Calculations on an O atom (bonded to C, and to Hf of the surface) of intact adsorbed Mo(CO)6 on amorphous HfO₂ with a surface fluorine density of 6.7 nm⁻² (0.84 nm⁻² coverage) with PBEsol ΔSCF on r2SCAN+rVV10 geometries (remark: its lab check passed, but had no case like this; one small patch, and a learned potential made the glass; the surface is metastable, as it has a lower form) yield an O 1s binding energy (referenced to the vacuum level of the adsorbate-free surface, calibrated to one measured line) of 539.74 eV and an O 1s relative binding energy (substrate line set to zero) of 3.96 eV.